DFT results

Task: estimate the HSE06 on r²SCAN geometries result for an O atom (bonded to 2 In and 2 Ga at 1.89 to 2.39 Å) in low-density a-InGaZnO4 model with ρ = 5.53 g·cm⁻³ (pristine, quenched model 5) (remark: such values missed their lab check; a learned potential made the glass).
Answer: quadrupole coupling C_Q of ¹⁷O 3.34 MHz